Computed values

HSE06 on r2SCAN geometries gives a Zn atom (bonded to 4 O; 2.44 Å from the defect) at interstitial H (charge -1; as a hydroxyl; nearest metals Zn at 2.2 Å, Zn at 2.4 Å, Zn at 2.4 Å, Zn at 2.4 Å and Zn at 2.8 Å) in a-GaZnO (Ga:Zn = 1:5) (remark: such values missed their lab check; a learned potential made the glass; it may ionize in a larger cell; metals trap two of the electrons, and in HSE06 such forms are almost never as stable as charge +1; includes a lasting rearrangement of the glass) a ⁶⁷Zn NMR quadrupolar coupling parameter C_Q of -12.0 MHz. HSE06 on r2SCAN geometries gives a Zn atom (neighbours O at 1.91, 1.92 and 2.02 Å; H at 1.74 Å; nearest metal In at 3.12 Å; 1.74 Å from the defect) at an O vacancy with one H 3.8 Å away (charge -1; as H on metal; the missing O was bonded to 3 In and 1 Zn; the metals nearest to the vacant site are Zn at 1.8 Å, In at 1.8 Å, In at 2.2 Å, Zn at 2.9 Å and In at 3.2 Å) in a-InZnO (In:Zn = 2:1) (remark: such values missed their lab check; a learned potential made the glass; it may ionize in a larger cell; metals trap two of the electrons, and in HSE06 such forms are almost never as stable as charge +1) a ⁶⁷Zn NMR quadrupolar coupling parameter C_Q of -20.3 MHz and a quadrupolar asymmetry parameter ηQ of 0.68. HSE06 on r2SCAN geometries gives a Zn atom (neighbours O at 1.98, 2.02 and 2.03 Å; H at 1.69 Å; nearest metal Zn at 2.86 Å; 1.69 Å from the defect) at an O vacancy holding one H (charge -1; as H on metal; the missing O was bonded to 1 Ga and 3 Zn; nearest metals Zn at 1.5 Å, Ga at 1.7 Å, Zn at 2.0 Å, Zn at 2.3 Å and Ga at 3.5 Å) in amorphous In-Ga-Zn oxide (In:Ga:Zn = 1:3:6) (remark: such values missed their lab check; a learned potential made the glass; metals trap two of the electrons, and in HSE06 such forms are almost never as stable as charge +1) a ⁶⁷Zn NMR quadrupolar coupling parameter C_Q of 27.5 MHz and a quadrupolar asymmetry parameter ηQ of 0.34. HSE06 on r2SCAN geometries predicts that a Zn atom (neighbours O at 1.92, 1.93 and 1.94 Å; H at 1.64 Å; nearest metal In at 2.92 Å; 1.64 Å from the defect) at an O vacancy holding one H (charge +1; as H on metal; the missing O was bonded to 2 In and 1 Zn; nearest metals Zn at 1.8 Å, In at 2.0 Å, In at 2.3 Å, In at 3.2 Å and Zn at 3.5 Å) in a-InZnO (In:Zn = 1:2) (remark: such values missed their lab check; a learned potential made the glass; the sign means little, as η is near 1) has a ⁶⁷Zn NMR quadrupolar coupling parameter C_Q of -10.1 MHz and a quadrupolar asymmetry parameter ηQ of 0.99.